Formula & Symmetry & System & Theory & Remark & Result \\
\hline
zinc blende SiSn & - & neutral vacancy on the tin sublattice (V$_{\mathrm{Sn}}$), 32-atom cell & r2SCAN meta-GGA & doubtful: the moment doesn't fit the electron count, so bands are partly filled on this k-mesh & net spin moment of the cell 0.672 μB; largest spin moment on one atom 0.027 μB \\
RbKAl$_{2}$F$_{8}$ & Cmmm, No. 65 & germanium dopant on an aluminum site (Ge$_{\mathrm{Al}}$), 1 in 4 & PET-OMat-S (machine-learned potential) & - & substitution energy 6.55 eV \\
Hf2ZrTa3N6 & P3m1 & - & PET-MAD-S 1.6 (machine-learned potential) & - & elastic constant C44 173.7 GPa; Poisson's ratio (Hill average) 0.202 \\
zinc blende indium monoarsenide & - & gallium dopant on an indium site (Ga$_{\mathrm{In}}$), 1 in 16 & DFT (PBE) & doubtful: it includes the strain energy of another functional's geometry & substitution energy -0.09 eV \\